crystal; system; theory; remark; result
bilayer of WSSe (Se-W-S from the bottom) on MoSe2 with its upper layer shifted 5/6 of the cell's long diagonal from AbA AcA stacking; sites lettered from the bottom, anions in capitals, strained to a common lattice, AbA BaB is at 1/3; r2SCAN+rVV10; not checked against measurements; "total energy referenced to the AbA BaB-stacked structure 49.48 meV per unit cell; interlayer distance between facing atomic planes 3.645 Å; electrostatic potential jump from the vacuum below to the vacuum above -678.6 mV"
Janus Te–Mo–S monolayer (H-MoSTe) placed Te face down on single-layer MoSe₂ with the AbA CbC stacking pattern; registry given bottom first, anions in caps, strained to a shared lattice constant a; optB86b-vdW; "not checked against measurements; sensitive to the choice of valence shells"; "total energy referenced to the AbA BaB-stacked structure 37.37 meV per unit cell; interlayer distance between facing atomic planes 3.520 Å"
a bilayer of WSSe (Se-W-S from the bottom) on MoSSe (S-Mo-Se from the bottom) midway between AbA BaB and AbA CbC stacking; sites lettered from the bottom, anions in capitals, strained to a common lattice; optB86b-vdW; "not checked against measurements; sensitive to the choice of valence shells"; "total energy referenced to the AbA BaB-stacked structure 26.09 meV per unit cell; interlayer distance between facing atomic planes 3.374 Å"
bilayer of H-WSTe (S-W-Te from the bottom) on MoSe2 midway between AbA BaB and AbA CbC stacking; registry given bottom first, anions in caps, strained to a shared lattice constant a; DFT (LDA); not checked against measurements; "total energy referenced to the AbA BaB-stacked structure 24.19 meV per unit cell; interlayer distance between facing atomic planes 3.105 Å; electrostatic potential jump from the vacuum below to the vacuum above 1331.6 mV"